Calculations on Be4SeTe3 (P-4m2) (2 GPa) with HSE06 yield a mean atomic volume of 20 Å3/atom.
With HSE06, we obtain for CaGa2S2Te2 (C2) (remark: without LO-TO splitting) a highest Γ-point phonon frequency of 354 cm⁻¹.
With MACE-MPA-0 (machine-learned potential), we obtain for Ni2In3 (P-3m1) (ε_[11-20] = -0.8%, uniaxial) (remark: without LO-TO splitting) a highest Γ-point phonon frequency of 190 cm⁻¹.
With r2SCAN, we obtain for Hf3PbO8 (Immm) (-3% (001) biaxial strain, out-of-plane dimension fixed) (remark: without LO-TO splitting) a highest Γ-point phonon frequency of 848 cm⁻¹.